DFT results

Task: estimate the r2SCAN result for a ZnBeGe2As4(110) slab (I-4).
Answer: E_surf 0.80 J m⁻²

Q: What does r2SCAN give for a Hg2GdCa(211) slab (Fm-3m)?
A: The E_surf is 0.91 J m⁻².

Task: estimate the r2SCAN result for a Nb3C2(102) slab (Fddd).
Answer: E_surf 2.47 J m⁻²

Q: What does r²SCAN+rVV10 give for an Al2ZnSi(110) slab (P4/mmm)?
A: The E_surf is 0.78 J m⁻².

Task: estimate the PBEsol result for a Sn2CoFe(010) slab (P2/m).
Answer: E_surf 1.18 J m⁻²

Task: estimate the r2SCAN result for a Nb2ZrMgO8(11-1) slab (P2).
Answer: E_surf 1.08 J m⁻²

Q: What does r2SCAN give for a Co2YB2C(001) slab (I4/mmm)?
A: The E_surf is 2.07 J m⁻².

Q: What does r2SCAN give for an inverse spinel zinc orthostannate(110) slab (Imma) (remark: may be polar)?
A: The E_surf is 1.56 J m⁻².

Task: estimate the r2SCAN result for the (110) surface of Rb2AlH2F3 (Cmmm).
Answer: E_surf 0.27 J m⁻²

Task: estimate the r²SCAN+rVV10 result for a MoYN3(22-1) slab (C2/c).
Answer: E_surf 1.50 J m⁻²

Task: estimate the r2SCAN result for a Cr2MnK2Se6(130) slab (C2/m).
Answer: E_surf 0.45 J m⁻²

Q: What does r2SCAN give for a Hg3MgLi4(017) slab (Immm)?
A: The E_surf is 0.69 J m⁻².